Computed values

Task: estimate the PET-OMat-S (machine-learned potential) result for ZrSiC₂ (P6₃mc, no. 186) (remark: without LO-TO splitting).
Answer: highest zone-center phonon 809 cm-1

Task: estimate the GGA-PBEsol result for gamma-Si3N4 (Fd-3m).
Answer: energy relative to the P63/m structure 76.80 meV/atom